compound, system, method, remark, "charge transition level above the a-HfO₂ VBM for +2 → +1, at the fixed geometry of the initial charge state [eV]", lattice relaxation energy following the vertical +2 → +1 transition [eV], "charge transition level above the a-HfO₂ VBM for +1 → +2, at the fixed geometry of the initial charge state [eV]", lattice relaxation energy following the vertical +1 → +2 transition [eV], ΔQ (+2/+1) [amu^½ Å]
V_O defect in the interface region of a-HfO₂ on a-Al₂O₃, "4.1 Å into the amorphous HfO2 from interface 1, at a site bonded to 3 Hf", DFT-HSE06, one site in one model; not converged with the cell's size; a lower structure may be missing; this method missed its lab check; includes rebonding, 4.57, 1.23, 1.75, 1.58, 14.3